Computed values

* tetragonal MoTa (P4/nmm), m/n superlattice, m = 2, n = 2: PBEsol density 14.05 g/cm³, mean nearest-neighbor separation 2.745 Å, unit-cell parameter a 3.183 Å, length of lattice vector c 6.459 Å, mean Mo–neighbor distance (8 nearest neighbors) 2.745 Å, mean Ta–neighbor distance (8 nearest neighbors) 2.796 Å
* D022 TiAl3 (I4/mmm): PBEsol resistivity ρ at 300 K 10 micro-ohm cm; vs experiment: TiAl3 (I4/mmm): resistivity = 20 μΩ cm (film, approximate value)
* YZnSn (P63mc), on the lattice of YAuSn: LDA DOS near EF (about ±0.2 eV) 0.488 states/eV per atom
* AlAs: PBEsol effective mass of electrons 0.31 m₀; vs experiment: electron mass = 0.35 m_e (zincblende, 300 K)
* cubic Be2C (Fm-3m), (001)-plane biaxial strain: +3%, cell clamped out of plane: MS2 calculated energy band gap 1.0 eV
* tetragonal InSe2Tl (I4/mcm): r2SCAN (remark: without LO-TO splitting) highest Γ-point phonon frequency 232 cm⁻¹
* tetragonal BeTe2Zn (P-4m2): PET-OMAD-S (machine-learned potential) bulk modulus B 53 GPa
* L12 Al3Sc: PBEsol V/N 17 Å³/atom
* rock salt ClCs (Fm-3m): PBEsol bulk modulus B 15 GPa; vs experiment: ClCs (ClCs type, Pm-3m): bulk modulus = 18.2 GPa
* InP, -2.4% [111] uniaxial strain: PBE calculated energy band gap 0.4 eV; vs experiment: unstrained InP (sphalerite, F-43m): band gap = 1.35 eV (at Γ)
* wurtzite InN (P63mc), +3.6% biaxial strain in the (0001) plane: PBEsol on HSE06 bands + spin-orbit coupling (remark: doubtful) μp (∥ strained plane, avg., 300 K) 49.26 cm2/V·s; vs experiment: unstrained InN (wurtzite, P63mc): hole mobility = 30 cm²/(V s) (300 K)
* CdTe: PBE0 calculated energy band gap 2.1 eV; vs experiment: band gap = 1.56 eV (0 K)